Task: estimate the HSE06 on r2SCAN geometries result for an O atom (neighbours In at 2.12 Å (which has 4 O), In at 2.18 Å (5 O), In at 2.27 Å (5 O); 2.49 Å from the defect) with the most spin in its sphere at an O vacancy (charge +1; the missing O was bonded to 3 In and 1 Ga; nearest metals In at 1.5 Å, In at 2.1 Å, In at 2.4 Å, Ga at 2.8 Å and In at 3.6 Å) in InGaZnO4 quenched into the amorphous state at 270 K ps⁻¹ (remark: not checked against measurements; a learned potential made the glass; this form is never the stable one in HSE06).
Answer: contact hyperfine parameter for O-17 -96.0 MHz, ¹⁷O HFC tensor principal value of least magnitude -64.0 MHz, ¹⁷O hyperfine principal value (intermediate in magnitude) -65.0 MHz and principal value of A(¹⁷O) with the largest magnitude -159 MHz